{"formula": "clean surface of InGaZnO4 in the amorphous phase", "case": "surface Ga atom (bonded to 3 O, and to F of the adsorbate; 1.7 Å below the adsorbate-free surface's top heavy atom; one of 2 alike) beside reacted NF3 (split into NO (with O from the slab, on O), F (on In and Zn) and 2 × F (on Ga)), surface coverage 0.86 nm⁻²", "xc": "r2SCAN ΔSCF on r2SCAN+rVV10 geometries", "remark": "its lab check passed, but had no case like this; one small patch, and a learned potential made the glass; its calibration, in a metal, may not carry over; other products may be lower", "Ga 2p3/2 core-electron binding energy (CEBE) from the adsorbate-free substrate's vacuum level on a scale anchored to one measured line [eV]": 1122.89}